Simulation summary

## Bi2Ti4O11 (C2/m), Zr substituting for Ti (site 2 of 2), 1 in 8
GGA-PBEsol results
a-axis lattice constant: 14.87 Å
lattice constant b: 3.784 Å
c-axis lattice parameter: 10.23 Å
average bond length at the dopant site (6 nearest neighbors): 2.073 Å
atomic volume change ΔΩ/Ω_0: 2.752 %

## Al3InBr12 (C2)
HSE06+D3 results
atomic volume: 29.4 Å^3/atom

## Mo2Nb(10-10) (P-3m1, #164), 11.6 Å thick film
r²SCAN results
electronic density of states near the Fermi level (within about 0.2 eV): 0.715 states/eV per atom

## LaRuNiGa2 (P4/nmm), neutral Ga vacancy (4-fold site), 30-atom cell, from the pure elements
r²SCAN results
remark: doubtful: the cell's symmetry or starting geometry may have kept it from a lower structure
energy of formation: 2.19 eV

## Y6GaAs2Se3 (C2/m), neutral Ga interstitial, 36-atom cell, from the pure elements
GGA-PBEsol results
remark: doubtful: it relaxed to a cell whose proportions differ from the given one's by over 8%
energy of formation: 1.68 eV

## KTiS2 (R3m), (11-20) surface, 5.3 Å film
LDA results
WF: 3.19 eV

## Al12Si(001) (Im-3, #204), 11.4 Å thick film
LDA results
electronic density of states near the Fermi level (within about 0.2 eV): 0.400 states/eV per atom

## AlInPSb (Cc, #9)
GGA-PBEsol results
conduction-band effective mass: 0.08 m_0